Computed values

Nb10Ge6N (P-31m)
functional: r2SCAN
electrons per atom (filled shells, N 2p): 4.0
band centre from the Fermi level (filled shells, N 2p): -6.06 eV

TaCoGa2 (No. 123)
functional: r2SCAN
electrons per atom (filled shells, Ta 5d): 4.1
band centre from the Fermi level (filled shells, Ta 5d): -2.63 eV
electrons per atom (filled shells, Co 3d): 8.0
band centre from the Fermi level (filled shells, Co 3d): -1.79 eV
electrons per atom (filled shells, Ga 4s): 1.0
band centre from the Fermi level (filled shells, Ga 4s): -7.75 eV

MgCu4Zn8 (No. 87)
functional: r2SCAN
electrons per atom (filled shells, Cu 3d): 9.8
band centre from the Fermi level (filled shells, Cu 3d): -3.57 eV
electrons per atom (filled shells, Zn 3d): 10
band centre from the Fermi level (filled shells, Zn 3d): -7.92 eV

In4SbS8 (Cm)
functional: r²SCAN+rVV10
electrons per atom (filled shells, S 3p): 4.6
band centre from the Fermi level (filled shells, S 3p): -2.43 eV

ScTiGa2 (No. 123)
functional: r2SCAN
electrons per atom (filled shells, Ga 4p): 2.4
band centre from the Fermi level (filled shells, Ga 4p): -2.85 eV

Ti3Cr8Al (No. 160)
functional: r2SCAN
electrons per atom (filled shells, Ti 3d): 2.8
band centre from the Fermi level (filled shells, Ti 3d): -1.38 eV
electrons per atom (filled shells, Cr 3d): 5.2
band centre from the Fermi level (filled shells, Cr 3d): -1.80 eV
electrons per atom (filled shells, Al 3p): 2.4
band centre from the Fermi level (filled shells, Al 3p): -3.00 eV

CaAg2ZnIn (No. 44)
functional: r2SCAN
electrons per atom (filled shells, In 5p): 2.9
band centre from the Fermi level (filled shells, In 5p): -2.62 eV

Mg2Au4Zn (No. 12)
functional: r2SCAN
electrons per atom (filled shells, Au 5d): 9.8
band centre from the Fermi level (filled shells, Au 5d): -4.93 eV
electrons per atom (filled shells, Zn 3d): 10
band centre from the Fermi level (filled shells, Zn 3d): -7.85 eV